- C4H14Ga2N2Se5 [C2/c]: r²SCAN+rVV10 electrons per atom (filled shells, Ga 4p) 1.4, band centre from the valence band top (filled shells, Ga 4p) -3.64 eV, electrons per atom (filled shells, C 2p) 2.9, band centre from the valence band top (filled shells, C 2p) -5.88 eV, electrons per atom (filled shells, Se 4p) 4.5, band centre from the valence band top (filled shells, Se 4p) -1.84 eV
- NdNiSi2 [Cmcm]: r2SCAN (remark: metallic, and in good metals electrons carry most of the heat) electronic thermal conductivity by Wiedemann Franz at 300 K 36 W/(m K), bulk over shear modulus 1.67, longitudinal sound speed 5.94 km/s, transverse sound speed 3.43 km/s, mean sound speed 3.80 km/s, Debye temperature 439 K, minimum lattice thermal conductivity 1.1 W/(m K)
- La3AgGeTe7 [P63]: r²SCAN+rVV10 electrons per atom (filled shells, Ag 4d) 9.8, band centre from the valence band top (filled shells, Ag 4d) -4.27 eV, electrons per atom (filled shells, La 5d) 1.9, electrons per atom (filled shells, La 4f) 0.2, band centre from the valence band top (filled shells, La 4f) -1.35 eV, electrons per atom (filled shells, Ge 4s) 1.4
- MnZrTe3 [P21/m]: r²SCAN+rVV10 energy above hull 86 meV/atom, cohesive energy 4.17 eV/atom, density 6.58 g/cm³, formation energy with spin-orbit coupling -0.767 eV/atom